Calculated properties

ZnPtF₆ in R3̄ by r2SCAN -> single-crystal elastic constant C15 -0.1 GPa